Calculated properties

* trimolybdenum silicide (space group Pm3̄n), (111) surface plane, outer planes as cut: Si/Mo3/Si/Mo3 at depths of 0.0/0.7/1.4/2.1 Å: r2SCAN+rVV10//rev-vdW-DF2 (remark: not checked against measurements) surface energy (at mid-range chemical potentials) 3.23 J/m²
* a free-standing (112) film of 3 cation layers cut from tetragonal (P42/nmc) HfO2, indexed on a 3.6 × 3.6 × 5.2 Å cell, bare, held to its symmetry: r2SCAN on r2SCAN+rVV10 geometries (remark: not checked against measurements; keeps its phase only while its symmetry is held) surface energy (mean of both faces) 1.98 J/m², energy relative to the bulk monoclinic (P21/c) phase 1644.6 meV per cation, magnitude of the difference between its faces' vacuum levels 0.00 eV